Computed values

triclinic EuSi2O2N2 (space group P1, No. 1)
functional: DFT-r2SCAN
elastic constant C24: 0.2 GPa
elastic constant C25: -1.9 GPa
elastic constant C26: 4.1 GPa
elastic constant C34: 0.2 GPa
elastic constant C35: -13.1 GPa
elastic constant C36: 3.3 GPa

triclinic InPSe3S (space group P1, No. 1)
functional: r2SCAN+rVV10
elastic constant C45: -0.8 GPa
elastic constant C46: 0.1 GPa
elastic constant C56: 1.6 GPa

orthorhombic AlYS3 (space group Ama2, No. 40)
functional: r2SCAN+rVV10
remark: elastically unstable
elastic constant C11: 101 GPa
elastic constant C12: 15.1 GPa
elastic constant C13: 21.2 GPa
elastic constant C22: 24.5 GPa
elastic constant C23: 6.9 GPa
elastic constant C33: 76.4 GPa

monoclinic LiNH11B3 (space group Cc, No. 9)
functional: r2SCAN+rVV10
elastic constant C11: 16.1 GPa
elastic constant C12: 5.0 GPa
elastic constant C13: 6.3 GPa
elastic constant C22: 18.2 GPa
elastic constant C23: 9.6 GPa
elastic constant C33: 16.9 GPa